Computed values

DFT-LDA run on Au5Sb (No. 155) finished: electronic density of states near the Fermi level (within about 0.2 eV) = 0.277 states/eV per atom
DFT (PBEsol) run on ScAu2 (No. 191), external pressure of 3 GPa finished: electronic density of states near the Fermi level (within about 0.2 eV) = 0.789 states/eV per atom, Fermi-surface average of v_F = 4.113 10⁵ m/s, Voigt–Reuss–Hill shear modulus = 19.86 GPa, modulus of elasticity (Hill average) = 56.80 GPa, elastic stiffness c11 = 225.6 GPa, elastic stiffness c12 = 209.1 GPa
DFT (PBE) run on NiAs-type AuSn, (11-20)-plane biaxial strain: -4.5%, cell clamped out of plane finished: electronic density of states near the Fermi level (within about 0.2 eV) = 0.308 states/eV per atom, Fermi-surface average of v_F = 11.42 10⁵ m/s
DFT (PBEsol) run on RuCoNiSi6 (No. 44), external pressure of 4 GPa finished: electronic density of states near the Fermi level (within about 0.2 eV) = 0.328 states/eV per atom
LAK run on KNi2Se2 (I4/mmm), +1.6% biaxial strain in the (001) plane finished: electronic density of states near the Fermi level (within about 0.2 eV) = 1.038 states/eV per atom
DFT (PBE) run on MoGeSi (No. 107), +2% equibiaxial strain in (001) (remark: doubtful) finished: electronic density of states near the Fermi level (within about 0.2 eV) = 0.121 states/eV per atom
DFT (r2SCAN) run on ZrTi3TaN5 (No. 107) finished: electronic density of states near the Fermi level (within about 0.2 eV) = 0.390 states/eV per atom
DFT (PBEsol) run on GaAlS3 (Imma) finished: electronic density of states near the Fermi level (within about 0.2 eV) = 0.119 states/eV per atom
DFT (r2SCAN) run on SrNi2As2 (No. 129) finished: electronic density of states near the Fermi level (within about 0.2 eV) = 0.624 states/eV per atom
DFT (r2SCAN) run on Sr2SbTaO6 (No. 123), external pressure of 8 GPa (remark: doubtful: the k-mesh, or the interpolation on it, may be too coarse) finished: electronic density of states near the Fermi level (within about 0.2 eV) = 0.238 states/eV per atom
DFT (PBE) run on Sr2NiCoO6 (No. 123), -3.6% equibiaxial strain in (100) finished: electronic density of states near the Fermi level (within about 0.2 eV) = 0.831 states/eV per atom, spin polarization around the Fermi energy = -77.60 %, largest local magnetic moment (spin contribution) = 1.898 μ_B, strain energy per atom = 26.90 meV atom⁻¹, half-trace of the in-plane stress tensor (compression negative) = -11.03 GPa
DFT (r2SCAN) run on ScFe5Sn2C2 (No. 139) (remark: not the ground state) finished: electronic density of states near the Fermi level (within about 0.2 eV) = 0.650 states/eV per atom, spin polarization around the Fermi energy = -45.31 %, largest local magnetic moment (spin contribution) = 2.504 μ_B
DFT (PBE) run on CaLi2 (No. 139) finished: electronic density of states near the Fermi level (within about 0.2 eV) = 0.791 states/eV per atom
r2SCAN+rVV10 run on W4PBr (P4mm), on the lattice of W4PI finished: electronic density of states near the Fermi level (within about 0.2 eV) = 0.648 states/eV per atom
RPBE run on ordered W0.5Mo0.5Si2 (No. 12), +1% strain applied along the [100] axis (remark: doubtful: the average over energy may be far from the value at the Fermi level itself, and can even change the other way) finished: electronic density of states near the Fermi level (within about 0.2 eV) = 0.089 states/eV per atom
DFT (r2SCAN) run on TiIrCo2 (No. 123), -1% equibiaxial strain in (110) finished: electronic density of states near the Fermi level (within about 0.2 eV) = 0.927 states/eV per atom, Fermi-surface average of v_F = 3.306 10⁵ m/s, strain energy per atom = 4.472 meV atom⁻¹, half-trace of the in-plane stress tensor (compression negative) = -5.524 GPa
DFT (PBEsol) run on ordered Ta0.6Nb0.4N (No. 38), +1% equibiaxial strain in (001) finished: electronic density of states near the Fermi level (within about 0.2 eV) = 0.056 states/eV per atom, strain energy per atom = 5.130 meV atom⁻¹, half-trace of the in-plane stress tensor (compression negative) = 7.625 GPa
DFT (PBEsol) run on Li2NbBiSe6 (No. 148), external pressure of 3 GPa finished: electronic density of states near the Fermi level (within about 0.2 eV) = 0.517 states/eV per atom
WC run on Hf2TaNbN4 (No. 187) finished: electronic density of states near the Fermi level (within about 0.2 eV) = 0.345 states/eV per atom
DFT (PBE) run on bcc aluminum finished: electronic density of states near the Fermi level (within about 0.2 eV) = 0.432 states/eV per atom, ΔE vs. HCP = 64.49 meV atom⁻¹
DFT-LDA run on CuGaAl (No. 69) finished: electronic density of states near the Fermi level (within about 0.2 eV) = 0.328 states/eV per atom
DFT (PBE) run on InSn5 (No. 22) finished: electronic density of states near the Fermi level (within about 0.2 eV) = 0.510 states/eV per atom
DFT (PBEsol) run on BeSnCTe (No. 24) (remark: doubtful) finished: electronic density of states near the Fermi level (within about 0.2 eV) = 0.177 states/eV per atom
DFT (PBEsol) run on Co2Au3 (No. 166), cell parameters taken from Co2Cu3 finished: electronic density of states near the Fermi level (within about 0.2 eV) = 0.894 states/eV per atom, spin polarization around the Fermi energy = -68.82 %, largest local magnetic moment (spin contribution) = 1.518 μ_B
DFT (r2SCAN) run on Ti3Fe5 (Im-3m) (remark: doubtful) finished: electronic density of states near the Fermi level (within about 0.2 eV) = 0.456 states/eV per atom, spin polarization around the Fermi energy = -21.42 %, largest local magnetic moment (spin contribution) = 2.648 μ_B
DFT-LDA run on Mn5Co3N2 (No. 25) (remark: doubtful) finished: electronic density of states near the Fermi level (within about 0.2 eV) = 0.811 states/eV per atom, spin polarization around the Fermi energy = 30.36 %, largest local magnetic moment (spin contribution) = 2.613 μ_B
DFT (r2SCAN) run on PbVN2 (No. 166) (remark: doubtful) finished: electronic density of states near the Fermi level (within about 0.2 eV) = 0.286 states/eV per atom
DFT-LDA run on LaIrSi3 (I4mm) finished: electronic density of states near the Fermi level (within about 0.2 eV) = 0.326 states/eV per atom
r2SCAN+D3(BJ) run on 1T-platinum diselenide, cell parameters taken from PtS2 finished: electronic density of states near the Fermi level (within about 0.2 eV) = 0.204 states/eV per atom, Fermi-surface average of v_F = 4.168 10⁵ m/s
DFT (PBEsol) run on AgCuS (P4/nmm) (remark: doubtful) finished: electronic density of states near the Fermi level (within about 0.2 eV) = 0.086 states/eV per atom
DFT (PBEsol) run on TiTaNb2Ru4 (No. 38), external pressure of 6 GPa finished: electronic density of states near the Fermi level (within about 0.2 eV) = 0.906 states/eV per atom
vdW-DF-cx run on SnTe2 (P-3m1) finished: electronic density of states near the Fermi level (within about 0.2 eV) = 0.572 states/eV per atom, Fermi-surface average of v_F = 9.099 10⁵ m/s